Calculated properties

When the (001) surface of C14H16CdN2O6S in C2/c (ending in H over 2 O) is calculated with r²SCAN+rVV10, the outer atoms move out from slab middle (H) is -0.01 Å.
We ran DFT-HSE06 on La on Hf's site next to Mg on Hf's site in HfO2 in Pca21 and found that its binding energy (positive if they attract) (La_Hf(-1) + Mg_Hf(-2) → La_Hf–Mg_Hf(-3)) is -0.20 eV.
When a single cobalt impurity atom in tantalum aluminum carbide Ta3Al2C in #213 is calculated with DFT-r2SCAN (remark: it replaces Al), the heat of solution at saturation is 0.90 eV, the change of volume is -3.1 Å³ per solute atom and the solute moment is 1.0 μB.
We ran DFT-r2SCAN on the (201) surface plane of niobium iron boride Nb2FeB2 in #127 (B-terminated, with Nb beneath) and found that its surface energy is 3.01 J/m².
When the (010) surface plane of ruthenium iridium oxide RuIrO4 in #65 (O-terminated, with RuIrO2 beneath) is calculated with DFT-r2SCAN, the tensile surface stress averaged over directions is 1.4 N/m.
When an As–Ga defect pair (AsGe–GaGe) in argutite (germania) is calculated with DFT-HSE06, the binding energy (positive if they attract) (As_Ge(+1) + Ga_Ge(-1) → As_Ge–Ga_Ge(0)) is 0.48 eV.
We ran DFT-HSE06 on a substitutional Ge impurity at the As site (GeAs) in calcium gallium arsenide Ca5Ga2As6 in #55 (Wyck. 4h, x/a = 0.02, y/b = 0.41, z/c = 0.5) (remark: further charges may be stable) and found that its transition level above valence band (+1/0) is 0.03 eV, its transition level below conduction band (+1/0) is 0.67 eV, its transition level above valence band (0/-1) is 0.45 eV and its transition level below conduction band (0/-1) is 0.25 eV.
When a substitutional Mg impurity at the Pr site (MgPr) in praseodymium oxytelluride (Pr2O2Te) in #139 (at the defect's most favorable μ limit) is calculated with r²SCAN with HSE06 band edges (remark: further charges may be stable), the formation energy with Fermi level at valence band top (charge 0) is 1.74 eV and the formation energy with Fermi level at valence band top (charge -1) is 1.93 eV.
When the (110) surface plane of niobium phosphide Nb3P in #86 (Nb-terminated, with Nb and Nb beneath) is calculated with DFT-r2SCAN, the outer atoms move out from slab middle (Nb) is -0.24 Å.
When a random alloy of Zr0.233Ta0.767C in Fm-3m is calculated with DFT-r2SCAN, the volume is 11.5 Å³ per atom.
When a neutral P vacancy defect (VP) in Mg4P6N12S in #217 (P-rich) is calculated with DFT-r2SCAN, the unrelaxed formation energy is 13.66 eV and the change of net moment is 1 μB.
We ran DFT-r2SCAN on the (10-10) surface of BiTiSbO6 in P-31c (ending in half a plane of Bi2O4 over TiSb, from the bulk band edges) and found that its electron affinity is 3.81 eV.